{"compound": "H/Si(110) at 1 ML coverage (one H atop each surface Si)", "system": "band of the symmetric Mo-O stretch of O bonded to Mo (one mode per cell) at the reacting site after the step Si-H* + MoO2Cl2 → Si-MoO2Cl* + HCl, simulation cell of 1.3 nm²", "method": "rev-vdW-DF2", "remark": "the product may have lower forms", "avg. bond length (stretching bonds) [angstrom]": 1.698}
{"compound": "OH-terminated α-cristobalite SiO₂(101) with 4.9 single Si-OH groups per nm²", "system": "band of the Mo-O stretch of O bonded to Mo and Si (mixed with the Si-O stretch of O bonded to Mo and Si; one mode per cell) at the reacting site before the step O-MoCl4* + H2O → O-MoCl3(OH)* + HCl (earlier: MoCl5 binds at O-H and loses Cl as HCl), simulation cell of 1.6 nm²", "method": "PBEsol", "avg. bond length (stretching bonds) [angstrom]": 1.792}
{"compound": "NH₂/NH-terminated β-Si₃N₄(0001) (6.0 NH₂ nm⁻², 6.0 NH nm⁻²)", "system": "band of the antisymmetric C-H stretch of CH3 bonded to O (5 modes per cell) at the reacting site after the step N-H* + Hf(OMe)4 → N-Hf(OMe)3* + MeOH, simulation cell of 1.5 nm²", "method": "r2SCAN+rVV10", "remark": "the product may have lower forms", "avg. bond length (stretching bonds) [angstrom]": 1.100, "Cartesian spring constant between the bonded atoms along the internuclear axis [eV/Å²]": 27.5}